Calculated properties

According to HSE, the N_O-F_O complex in monoclinic hafnium oxide in P21/c (ground-state structure at each charge state q) (remark: the supercell may bias an open shell's anisotropy; unreliable, as a carrier is only weakly bound; not checked against measurements) has a change in defect formation energy at -1.5% volumetric strain under hydrostatic deformation, charge state -1, Fermi level at the VBM of 95 meV, a change in defect formation energy at +1.5% volumetric strain under hydrostatic deformation, charge state -1, Fermi level at the VBM of -67 meV, an E_form(ε_biax = -2%) − E_form(ε_biax = 0), (001) plane, q = -1, EF = EV of 185 meV, an E_form(ε_biax = +2%) − E_form(ε_biax = 0), (001) plane, q = -1, EF = EV of -157 meV, a formation energy change ΔE_form at the VBM for defect charge -1 (uniaxial stress ∥ [100], -1% strain) of 85 meV and a formation energy change ΔE_form at the VBM for defect charge -1 (uniaxial stress ∥ [100], +1% strain) of -82 meV.

At the GGA-PBEsol level, the B_Si defect in nickel disilicide (NiSi2) in Fm-3m (remark: not checked against measurements) shows a hydrostatic strain-induced shift in formation energy at ΔV/V = -1.5% of -128 meV, a hydrostatic strain-induced shift in formation energy at ΔV/V = +1.5% of 122 meV, a formation energy relative to the unstrained crystal at -2% biaxial strain in the (001) plane of -124 meV, a formation energy relative to the unstrained crystal at +2% biaxial strain in the (001) plane of 81 meV, a ΔEf at -1% strain under uniaxial stress along [100] of -14 meV and a ΔEf at +1% strain under uniaxial stress along [100] of 13 meV.

According to HSE, the H_i-Ga_Si complex in silicon (Si) (ground-state structure at each charge state q) has a ΔEf (q = 0) at a hydrostatic volume change ΔV/V0 = -1.5% of 107 meV, a ΔEf (q = 0) at a hydrostatic volume change ΔV/V0 = +1.5% of -108 meV, a change in defect formation energy at -2% biaxial strain in the (001) plane, most favorable orientation, charge state 0 of 154 meV, a change in defect formation energy at +2% biaxial strain in the (001) plane, most favorable orientation, charge state 0 of -197 meV, a ΔE_form (-1% strain, uniaxial stress ∥ [110], q = 0, most stable orientation) of 32 meV and a ΔE_form (+1% strain, uniaxial stress ∥ [110], q = 0, most stable orientation) of -59 meV.

According to GGA-PBEsol, Re on Co's site in fluorite-type CoSi2 in Fm-3m (remark: not checked against measurements) has a hydrostatic strain-induced shift in formation energy at ΔV/V = -1.5% of 177 meV, a hydrostatic strain-induced shift in formation energy at ΔV/V = +1.5% of -170 meV, a ΔEf at -2% biaxial strain in the (001) plane, lowest-energy defect orientation of -37 meV, a ΔEf at +2% biaxial strain in the (001) plane, lowest-energy defect orientation of -374 meV, a formation energy at -1% strain under [100] uniaxial stress relative to the unstrained crystal, energetically most favourable orientation of -35 meV and a formation energy at +1% strain under [100] uniaxial stress relative to the unstrained crystal, energetically most favourable orientation of -82 meV.

According to HSE, Hf on Zr's site in monoclinic ZrO2 in P21/c (in its lowest form at each charge) (remark: not checked against measurements) has a ΔEf (q = 0) at a hydrostatic volume change ΔV/V0 = -1.5% of -8 meV, a ΔEf (q = 0) at a hydrostatic volume change ΔV/V0 = +1.5% of 9 meV, an E_form(ε_biax = -2%) − E_form(ε_biax = 0), (001) plane, q = 0 of -13 meV, an E_form(ε_biax = +2%) − E_form(ε_biax = 0), (001) plane, q = 0 of 17 meV, a change in defect formation energy at -1% strain under uniaxial stress along [100], charge state 0 of -2 meV and a change in defect formation energy at +1% strain under uniaxial stress along [100], charge state 0 of 3 meV.

According to RPBE, the Nb_Ni defect in nickel (Ni) (remark: this method missed its lab check) has a hydrostatic strain-induced shift in formation energy at ΔV/V = -1.5% of 110 meV, a hydrostatic strain-induced shift in formation energy at ΔV/V = +1.5% of -103 meV, a formation energy relative to the unstrained crystal at -2% biaxial strain in the (111) plane of 216 meV, a formation energy relative to the unstrained crystal at +2% biaxial strain in the (111) plane of -187 meV, a ΔEf at -1% strain under uniaxial stress along [100] of 20 meV and a ΔEf at +1% strain under uniaxial stress along [100] of -21 meV.

At the HSE level, the V_O defect in monoclinic gallium oxide (ground-state structure at each charge state q) (remark: not checked against measurements) shows a ΔEf (q = 0) at a hydrostatic volume change ΔV/V0 = -1.5% of -47 meV, a ΔEf (q = 0) at a hydrostatic volume change ΔV/V0 = +1.5% of 36 meV, an E_form(ε_biax = -2%) − E_form(ε_biax = 0), (001) plane, q = 0 of -184 meV, an E_form(ε_biax = +2%) − E_form(ε_biax = 0), (001) plane, q = 0 of 138 meV, a change in defect formation energy at -1% strain under uniaxial stress along [100], charge state 0 of 41 meV and a change in defect formation energy at +1% strain under uniaxial stress along [100], charge state 0 of -48 meV.

According to HSE, the Si_Ga-N_O complex in IGZO (InGaZnO4) in P2/m (cation-ordered cell, minimum-energy defect configuration for every charge state) (remark: not checked against measurements) has a ΔEf (q = 0) at a hydrostatic volume change ΔV/V0 = -1.5% of -43 meV, a ΔEf (q = 0) at a hydrostatic volume change ΔV/V0 = +1.5% of 37 meV, an E_form(ε_biax = -2%) − E_form(ε_biax = 0), (001) plane, q = 0 of -208 meV, an E_form(ε_biax = +2%) − E_form(ε_biax = 0), (001) plane, q = 0 of 135 meV, a change in defect formation energy at -1% strain under uniaxial stress along [100], charge state 0 of -14 meV and a change in defect formation energy at +1% strain under uniaxial stress along [100], charge state 0 of 12 meV.

According to HSE, the Ni_In defect in bixbyite indium oxide in Ia-3 (ground-state structure at each charge state q) (remark: the supercell may bias an open shell's anisotropy; not checked against measurements) has a ΔEf (q = 0) at a hydrostatic volume change ΔV/V0 = -1.5% of -160 meV, a ΔEf (q = 0) at a hydrostatic volume change ΔV/V0 = +1.5% of 149 meV, a change in defect formation energy at -2% biaxial strain in the (001) plane, most favorable orientation, charge state 0 of -257 meV, a change in defect formation energy at +2% biaxial strain in the (001) plane, most favorable orientation, charge state 0 of 129 meV, a ΔE_form (-1% strain, uniaxial stress ∥ [110], q = 0, most stable orientation) of -79 meV and a ΔE_form (+1% strain, uniaxial stress ∥ [110], q = 0, most stable orientation) of 1 meV.

At the HSE level, the O_N defect in aluminum nitride (AlN) (ground-state structure at each charge state q) (remark: not checked against measurements) shows a change in defect formation energy at -1.5% volumetric strain under hydrostatic deformation, charge state -1, Fermi level at the VBM of 100 meV, a change in defect formation energy at +1.5% volumetric strain under hydrostatic deformation, charge state -1, Fermi level at the VBM of -103 meV, an E_form(ε_biax = -2%) − E_form(ε_biax = 0), (001) plane, q = -1, EF = EV of 221 meV, an E_form(ε_biax = +2%) − E_form(ε_biax = 0), (001) plane, q = -1, EF = EV of -364 meV, a change in defect formation energy at -1% strain under uniaxial stress along [100] for charge state -1, most favorable orientation, Fermi level at the VBM of 24 meV and a change in defect formation energy at +1% strain under uniaxial stress along [100] for charge state -1, most favorable orientation, Fermi level at the VBM of -78 meV.

At the HSE level, the Pt_i defect in 4H-silicon carbide in P63mc (ground-state structure at each charge state q) (remark: not checked against measurements) shows a ΔEf (q = 0) at a hydrostatic volume change ΔV/V0 = -1.5% of 479 meV, a ΔEf (q = 0) at a hydrostatic volume change ΔV/V0 = +1.5% of -463 meV, an E_form(ε_biax = -2%) − E_form(ε_biax = 0), (001) plane, q = 0 of 1443 meV, a ΔE_form (-1% strain, uniaxial stress ∥ [100], q = 0, most stable orientation) of 192 meV and a ΔE_form (+1% strain, uniaxial stress ∥ [100], q = 0, most stable orientation) of -354 meV.

At the GGA-PBEsol level, the Sc_Ta defect in θ-tantalum nitride (remark: not checked against measurements) shows a hydrostatic strain-induced shift in formation energy at ΔV/V = -1.5% of 24 meV, a hydrostatic strain-induced shift in formation energy at ΔV/V = +1.5% of -31 meV, a formation energy relative to the unstrained crystal at -2% biaxial strain in the (001) plane of 115 meV, a formation energy relative to the unstrained crystal at +2% biaxial strain in the (001) plane of -157 meV, a ΔEf at -1% strain under uniaxial stress along [100] of 25 meV and a ΔEf at +1% strain under uniaxial stress along [100] of -24 meV.

According to GGA-PBEsol, the In_Ta defect in tantalum (Ta) in Im-3m (remark: this method missed its lab check) has a hydrostatic strain-induced shift in formation energy at ΔV/V = -1.5% of 55 meV, a hydrostatic strain-induced shift in formation energy at ΔV/V = +1.5% of -57 meV, a formation energy relative to the unstrained crystal at -2% biaxial strain in the (110) plane of 65 meV, a formation energy relative to the unstrained crystal at +2% biaxial strain in the (110) plane of -73 meV, a ΔEf at -1% strain under uniaxial stress along [100] of 8 meV and a ΔEf at +1% strain under uniaxial stress along [100] of -12 meV.

According to HSE, the O_i-H_i complex in A-lanthanum oxide (ground-state structure at each charge state q) (remark: not checked against measurements) has a change in defect formation energy at -1.5% volumetric strain under hydrostatic deformation, charge state -1, Fermi level at the VBM of 281 meV, a change in defect formation energy at +1.5% volumetric strain under hydrostatic deformation, charge state -1, Fermi level at the VBM of -273 meV, an E_form(ε_biax = -2%) − E_form(ε_biax = 0), (001) plane, q = -1, EF = EV of 174 meV, an E_form(ε_biax = +2%) − E_form(ε_biax = 0), (001) plane, q = -1, EF = EV of -320 meV, a change in defect formation energy at -1% strain under uniaxial stress along [100] for charge state -1, most favorable orientation, Fermi level at the VBM of -66 meV and a change in defect formation energy at +1% strain under uniaxial stress along [100] for charge state -1, most favorable orientation, Fermi level at the VBM of -66 meV.

According to HSE, the Mn_Si defect in zinc-blende SiGe (ordered phase of the alloy, minimum-energy defect configuration at each q) (remark: not checked against measurements) has a change in defect formation energy at -1.5% volumetric strain under hydrostatic deformation, charge state -1, Fermi level at the VBM of 59 meV, a change in defect formation energy at +1.5% volumetric strain under hydrostatic deformation, charge state -1, Fermi level at the VBM of -61 meV, a formation energy shift for q = -1 at EF = EV under -2% in-plane biaxial strain on (001), energetically preferred orientation of -113 meV, a formation energy shift for q = -1 at EF = EV under +2% in-plane biaxial strain on (001), energetically preferred orientation of -428 meV and a change in defect formation energy at +1% strain under uniaxial stress along [110] for charge state -1, most favorable orientation, Fermi level at the VBM of -101 meV.

According to HSE, the As_Ga defect in CuAu-I ordered InGaAs2 (ordered phase of the alloy, minimum-energy defect configuration at each q) (remark: not checked against measurements) has a change in defect formation energy at -1.5% volumetric strain under hydrostatic deformation, charge state +2, Fermi level at the VBM of 51 meV, a change in defect formation energy at +1.5% volumetric strain under hydrostatic deformation, charge state +2, Fermi level at the VBM of -51 meV, an E_form(ε_biax = -2%) − E_form(ε_biax = 0), (001) plane, q = +2, EF = EV of 200 meV, an E_form(ε_biax = +2%) − E_form(ε_biax = 0), (001) plane, q = +2, EF = EV of -122 meV, a change in defect formation energy at -1% strain under uniaxial stress along [100] of the tetragonal cell for charge state +2, Fermi level at the VBM of 125 meV and a change in defect formation energy at +1% strain under uniaxial stress along [100] of the tetragonal cell for charge state +2, Fermi level at the VBM of 23 meV.